Simulation summary

1. Cu (copper) (Fm-3m), in tension along [221], other stresses relaxed: r2SCAN meta-GGA shortest interatomic distance d(Cu–Cu) at the highest stress for pairs that were neighbours before straining 2.49 angstrom, longest Cu–Cu bond length at peak stress (bonds as defined in the unstrained crystal) 2.70 angstrom